compound & space group & case & functional & result \\
\hline
Au$_2$BiIn & #6 & neutral bismuth vacancy (V$_{Bi}$), 24-atom simulation cell & HSE06 & electronic density of states near the Fermi level (within about 0.4 eV) 0.346 states/eV per atom \\
ordered Hf$_{0.25}$Ti$_{0.75}$Ge$_{0.5}$Si$_{1.5}$ & #5 & arsenic on the germanium site (As$_{Ge}$) (10-fold site), on 1 of 6 sublattice sites & r²SCAN+SOC & electronic density of states near the Fermi level (within about 0.4 eV) 0.314 states/eV per atom \\
Co$_2$FeNi$_4$Pt & #47 & - & AM05 & electronic density of states near the Fermi level (within about 0.4 eV) 1.150 states/eV per atom; spin polarisation near the Fermi level -56.29 %; maximum atom-resolved spin moment 2.676 μB \\
ordered Sn$_{0.25}$Si$_{0.75}$ & #156 & germanium on the silicon site (Ge$_{Si}$) (site 3 of 9), on 1 of 27 sublattice sites & r2SCAN & electronic density of states near the Fermi level (within about 0.4 eV) 0.098 states/eV per atom \\
CuHf$_6$Zn$_5$ & #12 & neutral zinc vacancy (V$_{Zn}$) (site 3 of 3), 24-atom simulation cell & r²SCAN+SOC & electronic density of states near the Fermi level (within about 0.4 eV) 0.776 states/eV per atom \\
paramontroseite O$_2$V & - & manganese on the vanadium site (Mn$_{V}$), 25% Mn doping & LDA & electronic density of states near the Fermi level (within about 0.4 eV) 0.642 states/eV per atom; spin polarisation near the Fermi level 17.95 %; total spin magnetic moment of the cell 5.189 μB; maximum atom-resolved spin moment 2.279 μB \\
C$_4$Si$_2$Ti$_5$W & #156 & - & r²SCAN+SOC & electronic density of states near the Fermi level (within about 0.4 eV) 0.294 states/eV per atom \\
BaGe$_3$Ir & #107 & - & optB88-vdW & electronic density of states near the Fermi level (within about 0.4 eV) 0.387 states/eV per atom \\
Pt$_2$S$_3$ & #12 & phosphorus on the sulfur site (P$_{S}$) (site 3 of 3), on 1 of 18 sublattice sites & GFN1-xTB (tight binding) & electronic density of states near the Fermi level (within about 0.4 eV) 0.263 states/eV per atom \\
C$_2$MoNb$_2$Ta & #156 & - & HSE06 & electronic density of states near the Fermi level (within about 0.4 eV) 0.284 states/eV per atom \\
Ag$_6$Al$_5$ & #8 & germanium on the aluminum site (Ge$_{Al}$) (next to 4 Ag and 8 Al), on 1 of 15 sublattice sites & HSE06 & electronic density of states near the Fermi level (within about 0.4 eV) 0.272 states/eV per atom \\
NbPtGe & Pnma & - & r²SCAN+SOC & electronic density of states near the Fermi level (within about 0.4 eV) 0.555 states/eV per atom \\
Fe$_5$Sb$_4$ & #44 & - & HSE06 & electronic density of states near the Fermi level (within about 0.4 eV) 0.328 states/eV per atom; spin polarisation near the Fermi level -13.07 %; maximum atom-resolved spin moment 3.060 μB \\
Zr6InAl & Pm-3 & - & r²SCAN+D3(BJ)-ATM+SOC & electronic density of states near the Fermi level (within about 0.4 eV) 1.056 states/eV per atom \\
Cs2TaCl6 & P-3m1 & - & LDA & electronic density of states near the Fermi level (within about 0.4 eV) 0.715 states/eV per atom \\
Hf$_5$Si$_3$ & #193 & antimony on the silicon site (Sb$_{Si}$), on 1 of 12 sublattice sites & r2SCAN & electronic density of states near the Fermi level (within about 0.4 eV) 0.474 states/eV per atom \\